Simulation summary

RPBE gives Mn_Al substitutional defect at the coincidence-site interface of NiAl(110) and cubic (3C) SiC(111) with Si termination (solute coverage 1 atom per 1.16 nm², 10:14 coincidence cell, 10.9° rotation, SiC strained 1.4% and -0.6%) (remark: not checked against measurements; an idealized interface, with no sites tried inside the SiC) a segregation energy from a substitutional site in bulk NiAl (negative if bound) (most stable site) of -0.17 eV.